Calculated properties

Nd3As2Se (Immm)
functional: r2SCAN
rigidity modulus: 50 GPa
elastic modulus: 123 GPa

(110) Ba5Bi2O2 surface (Ima2)
functional: r2SCAN
γ_surf: 0.48 J m-2

MgAlCrS4 (Pnma)
functional: r2SCAN
calculated density: 2.86 g/cm^3
decomposition energy (negative if stable): -9 meV atom⁻¹
E_coh per atom: 4.28 eV/atom

Ag3HfTe4 (P-43m)
functional: Boltzmann equation in r²SCAN
mean phonon Γ/ω (r2SCAN, 300 K): 3.9 %

CeMgPd (P-62m)
functional: r2SCAN
theoretical E_g: 0.00 eV

Tl4Pb4Sn (I4/mmm)
functional: G0W0 from r²SCAN
G0W0 electron lifetime at 2 eV: 10.0 fs
G0W0 electron inelastic mean free path at 2 eV: 10.1 nm
G0W0 electron inelastic mean free path at 5 eV: 1.76 nm
G0W0 hole lifetime at 2 eV: 9.0 fs
inelastic mean free path (IMFP) of 2 eV holes from G₀W₀: 6.0 nm

CsSmMnSe3 (Cmcm)
functional: r²SCAN+rVV10
remark: 4f moments left out
maximum local magnetic moment: 4.14 μ_B
magnetic polarization J: 0.00 T
lowest energy among non-FM spin configurations, referenced to FM: -63 meV per magnetic atom

double perovskite barium indium tantalate
functional: r2SCAN
formation energy from the elements: -2.99 eV/atom

cubic perovskite barium titanium oxide
functional: r²SCAN0
theoretical minimum direct band gap: 4.36 eV
calculated density: 6.21 g/cm^3
decomposition energy (negative if stable): 9 meV atom⁻¹
lab value: band gap = 3.41 eV (thermal gap from high-temperature equilibrium conductivity (above 600 C), conductivity minimum vs PO2), density = 6.017 g/cm³ (cubic, above 393 K)

Mg2HgZn2Se5 (I-4m2)
functional: r²SCANh
magnetic moment per atom: 0.00 μB per atom

Na2GeP2 (Ibam)
functional: HSE06
theoretical E_g: 1.44 eV

Pd5Se4 (I4/m)
functional: r²SCAN, intrinsic part, bands filled at 300 K
spin-Hall conductivity (SHC) at the r²SCAN level: 237 ħ/e S/cm
unconventional spin Hall conductivity (r²SCAN, spin polarisation along the spin flow): 85 ħ/e S/cm